Simulation summary

The (001) face of ZrTiC (zirconium titanium carbide) (space group C2/m, monoclinic) (10.8 Å film) was studied in vdW-DF-cx, where its work function equals 2.6 eV.
Within r2SCAN+rVV10, Y$_\text{Sn}$ in Mn-Sn compound MnSn$_2$ (space group I4/mcm, tetragonal) (1 in 16) (remark: doubtful) is found to have a substitution energy of -1.4 eV.
Mg2CdZnTe4 (space group I-42m) was studied in r2SCAN, where its lattice constant a equals 6.430 Å and its lattice constant c equals 25.39 Å.
Bi$_\text{As}$ in La$_2$Pt$_3$As (lanthanum platinum arsenide) (space group Fmmm, orthorhombic) (1 in 6) was studied in vdW-DF2, where its density of states within about 0.4 eV of the Fermi level equals 0.494 states/eV per atom.
AgCuGeSe$_3$(010) surface (space group Cc, monoclinic) (12.1 Å film) was studied in HISS, where its ionization energy equals 5.9 eV.
Within r2SCAN, Mo substituting for Nb in NbRu2Pt (space group P4/mmm) (1 in 8) is found to have a density of states within about 0.4 eV of the Fermi level of 0.699 states/eV per atom.
The (100) surface of AgAlS2 (space group Pna21) (13.2 Å film) was studied in HSE06, where its ionization energy equals 6.6 eV.
Within WC, BaCoSe$_2$O$_8$ (space group C2/m, monoclinic) is found to have a largest spin moment on one atom of 2.528 μB.
double perovskite Sr$_2$ScNbO$_6$(010) surface (space group P2$_1$/c, monoclinic) (8.5 Å film) was studied in PBEsol, where its surface energy equals 1.2 J/m2.
A (11$\bar{2}$0)-cut slab of MgCd$_2$HgTe$_4$ (magnesium cadmium mercury telluride) (about 9 Å thick, with S for the outermost Te) was studied in BEEF-vdW, where its ionization energy equals 5.7 eV.
Within r2SCAN, the Hf-Zr-Ga-Bi compound Hf$_3$Zr$_3$GaBi$_2$ (space group P$\bar{6}$2m, hexagonal) is found to have an energy of formation of -0.5 eV/atom.
Within LDA (VWN), a sheet of PtTe2 (space group P63mc) (3 layers) is found to have a density of states within about 0.2 eV of the Fermi level of 0.284 states/eV per atom.